Computed values

We ran r2SCAN on argon trapped by the nickel vacancy in trinickel silicide (Ni$_{3}$Si) (Pm$\bar{3}$m, no. 221) (11 Ni and 1 Si around Ar, with one Si hop giving V_Si + Si_Ni) (remark: rough, from a coarse k-mesh) and found that its relaxation volume ΔV$_{rel}$ is 12.8 Å^3.

We ran r²SCAN+rVV10//rev-vdW-DF2 on the reaction HCOOH* → HCOO* + H* on Mo(321) precovered with 2.4 (Cp) per nm² (1.67 nm² cell) (remark: the same calculation in rev-vdW-DF2 missed its lab check on clean surfaces' barriers; the layer has a lower arrangement that the search missed; any barrier to entering the layer is left out) and found that its transition-state energy relative to the gas-phase reactant is -1.68 eV.

When the elementary step SiH$_{2}$Cl$_{2}$* → SiH$_{2}$Cl* + Cl* on RuSi(110) (CsCl structure, Ru/Si termination) precovered with 14.4 Si nm⁻² (0.97 nm² surface supercell) is calculated with RPBE//rev-vdW-DF2 (remark: the surface itself rearranges), the reverse activation barrier from the separately adsorbed products is 1.66 eV.

We ran DD-PBE0 on HSE06 geometries on a N-on-O substitution complexed with a W-on-Hf substitution in ordered Hf$_{0.5}$Zr$_{0.5}$O$_{2}$ (Pc, no. 7) (polar orthorhombic phase, Hf and Zr in alternate (001) planes, charge 0, spin 1/2, on the O site with 2 Hf and 1 Zr at a mean 2.11 Å, about C1 symmetry, nucleus: Zr with 7 O at 2.04 to 2.28 Å, 3.4 Å from the atom with the most spin) and found that its Voronoi atomic spin population ρ is 0.008 electrons.